Simulation summary

Mn2Zn3Sb4 (manganese zinc antimonide) in #156 by r2SCAN+rVV10 (remark: the magnetic order is undecided) => net magnetic moment μ 0.93 μ_B/atom
Ti3SiO6 in #2 by r2SCAN+U => density 4.12 g/cm³, signed distance to the hull of all other phases (positive above) 32 meV atom⁻¹
BiCo2GaO5 (bismuth cobalt gallium oxide) in #29 by r2SCAN+U+rVV10 => formation energy per atom -1.49 eV per atom
SO2 in #41 by r2SCAN+U+rVV10 => net magnetic moment μ 0.00 μ_B/atom
SrCdI4 (strontium cadmium iodide) in #63 by r²SCAN => calculated E_g 2.95 eV
Cu3MoO3 in I4/mmm by r²SCAN => mean atomic volume 12.9 Å³ per atom
β-GaAgO2 by r²SCAN => net magnetic moment μ 0.00 μ_B/atom
AuHfTiO5 (gold hafnium titanium oxide) in #60 by HSE => formation energy per atom -2.51 eV per atom
Sr2FeRuO6 (strontium iron ruthenium oxide) in #1 by r²SCAN => net magnetic moment μ 0.00 μ_B/atom
Au3AlO4 in P-1 by r²SCAN => formation energy per atom -1.04 eV per atom
Pd3InAs3 (palladium indium arsenide) in #31 by r2SCAN+rVV10 => mean atomic volume 18.0 Å³ per atom
Mn2TiO6 (manganese titanium oxide) in #30 by r2SCAN+U => energy of the lowest non-altermagnetic order relative to the lowest altermagnetic order -2.9 meV per magnetic atom
AgBiRuO4 (silver bismuth ruthenium oxide) in #62 by r2SCAN+rVV10 => net magnetic moment μ 0.00 μ_B/atom
ZrFe2Si2 (zirconium iron silicide) in #139 by GGA-PBEsol => density 6.42 g/cm³, signed distance to the hull of all other phases (positive above) 19 meV atom⁻¹, D(E_F) 0.72 per eV per atom
CoO3CF in #2 by r2SCAN+U+rVV10 => net magnetic moment μ 0.00 μ_B/atom
Ga2C in C2 by r2SCAN+rVV10 => net magnetic moment μ 0.00 μ_B/atom